Calculated properties

With PET-OMat-S+D3(BJ) (machine-learned potential), we obtain for rhombohedral ordered Ca0.5Ba0.5Se (No. 166) a formation energy of -2.05 eV per atom.
Calculations on trigonal ordered Mg0.5Zn0.5O (No. 156) with RPA@r2SCAN yield a formation energy of -2.35 eV per atom.
With DFT-LDA, we obtain for trigonal MoPtS2Te2 (No. 156) (remark: doubtful: it includes the strain energy of another functional's geometry) a formation energy of -0.26 eV per atom.
Calculations on monoclinic NbNi3Al4 (No. 6) with MACE-MPA-0 (machine-learned potential) yield a formation energy of -0.45 eV per atom.
With DFT-LDA, we obtain for monoclinic HfZr2GeO8 (No. 12) (remark: doubtful: it includes the strain energy of another functional's geometry) a formation energy of -3.30 eV per atom.
With HSE06 hybrid DFT, we obtain for Eu4O4SeS (C2/m) a formation energy of -2.66 eV per atom.
With DFT-LDA, we obtain for monoclinic Tl2HfZrS4Cl2 (No. 6) a formation energy of -1.44 eV per atom.
With DFT (PBEsol), we obtain for SrLa2AlC (P4/mmm) a formation energy of -0.01 eV per atom.